DFT results

Calculations on one He atom in amorphous LaAlO3 (at one cell's lowest site, centred 2.56 Å from the nearest atom of the undisturbed glass, closest contacts He to O 2.62 Å and He to O 2.63 Å) with r2SCAN+rVV10 (remark: not checked against measurements; a learned potential made the glass) yield a solution energy (relative to the free gas, negative if bound) of 0.12 eV and a vibrational zero-point contribution to the solution energy E_sol of 0.04 eV.
Calculations on a Ge_Ti center in TiRu in Pm-3m, cubic (rich limits set by the pure elements or spontaneous vacancies, ignoring other compounds) with RPBE on r2SCAN geometries (remark: not checked against measurements) yield a defect formation energy of dissolved Ge, Ru-rich chemical potentials, bulk Ge reference of -1.01 eV and a defect formation energy of dissolved Ge, Ti-rich chemical potentials, bulk Ge reference of 0.47 eV.
Calculations on a Be_i center in dinickel silicide (Ni2Si) in Pnma, orthorhombic with PBEsol on r2SCAN geometries (remark: not checked against measurements) yield a dissolution energy of Be, referenced to bulk Be of 2.16 eV.
With r²SCAN, we obtain for an extra Ag atom in amorphous Ru46W28N26 (relaxed from the largest voids, mean over sites) (remark: not checked against measurements; a learned potential made the glass; the glass settled further at some sites) an E_sol (ref. bulk Ag) of 1.22 eV.
With PBEsol on rescaled r2SCAN geometries, we obtain for O at a vacancy trap on the Mo sublattice of dimolybdenum carbide (Mo2C) in Pbcn, orthorhombic (O next to 5 Mo and 2 C, including the vacancy's formation, O taken from O2 gas, removed Mo referred to the pure element) (remark: not checked against measurements; a lower form may have been missed) a heat of solution without zero-point correction of 1.29 eV and a ZPE-corrected solution energy (ZPE from r2SCAN) of 1.32 eV.
Calculations on a Zn_Al center in AlTa2C in P63/mmc, hexagonal with r²SCAN (remark: not checked against measurements) yield a Zn impurity formation energy, referenced to bulk Zn and bulk Al of 0.50 eV.
Calculations on interstitial Cl in W in Pm-3n (most stable site, Cl next to 5 W, Cl taken from HCl with release of H2) with RPBE on rescaled r2SCAN geometries (remark: not checked against measurements) yield a heat of solution without zero-point correction of 7.33 eV and a ZPE-corrected solution energy (ZPE from r2SCAN) of 7.37 eV.
Calculations on an Y_Si center in tantalum disilicide (TaSi2) in P6222, hexagonal (rich limits set by the pure elements or spontaneous vacancies, ignoring other compounds) with optB86b-vdW on r2SCAN geometries (remark: not checked against measurements) yield a defect formation energy of dissolved Y, Ta-rich chemical potentials, bulk Y reference of 2.13 eV and a defect formation energy of dissolved Y, Si-rich chemical potentials, bulk Y reference of 2.81 eV.
Calculations on Be on N's site in Ta4N5 in I4/m (the lowest of the inequivalent sites) with r²SCAN (remark: not checked against measurements) yield a dissolution energy of Be with bulk Be and N2 as reference states of 3.30 eV.
With r2SCAN on r2SCAN+rVV10 geometries, we obtain for one HF molecule in SiOₓ (amorphous, x = 1.75, cell formula Si40O70) (at one cell's lowest site, centred 2.53 Å from the nearest atom of the undisturbed glass, closest contact H to O 1.64 Å) (remark: not checked against measurements; the glass is a bond-switching model) a solution energy (relative to the free gas, negative if bound) of -0.43 eV.
Calculations on an Os_Ta center in tantalum nitride (TaN) in P-62m, hexagonal (the lowest of the inequivalent sites, rich limits set by the pure elements or spontaneous vacancies, ignoring other compounds) with RPBE on r2SCAN geometries (remark: not checked against measurements; may not be converged with the cell's size) yield a defect formation energy of dissolved Os, Ta-rich chemical potentials, bulk Os reference of 3.85 eV and a defect formation energy of dissolved Os, N-rich chemical potentials, bulk Os reference of 1.88 eV.
With PBEsol on r2SCAN geometries, we obtain for Rh on Al's site in TiAl3 in I4/mmm (the lowest of the inequivalent sites) (remark: not checked against measurements) a Rh impurity formation energy, referenced to bulk Rh and bulk Al of -0.21 eV.
Calculations on an extra Ge atom in amorphous Ta2O5 (charge +1, Fermi level at mid-gap, mean over cells' lowest sites) with r2SCAN+rVV10 on r2SCAN geometries (remark: not checked against measurements; a learned potential made the glass; charge or spin leaves the guest in some cells) yield an E_sol (ref. bulk Ge) of 0.54 eV and an insertion energy relative to an isolated Ge atom of -3.52 eV.
Calculations on an extra Ru atom in amorphous La2Hf2O7 (charge +1, Fermi level at mid-gap, mean over cells' lowest sites) with r²SCAN (remark: not checked against measurements; a learned potential made the glass; the glass settled further in some cells) yield an E_sol (ref. bulk Ru) of 2.64 eV and an insertion energy relative to an isolated Ru atom of -3.63 eV.
Calculations on a Bi_N center in ditungsten nitride (W2N) in I41/amd, tetragonal with r²SCAN (remark: not checked against measurements; the host's order may not be its lowest; the ideal crystal is unstable in this method) yield a dissolution energy of Bi with bulk Bi and N2 as reference states of 12.30 eV.
With r²SCAN, we obtain for Hf on Ti's site in TiB2 in P6/mmm (remark: not checked against measurements; may not be converged with the cell's size) a Hf impurity formation energy, referenced to bulk Hf and bulk Ti of 0.49 eV.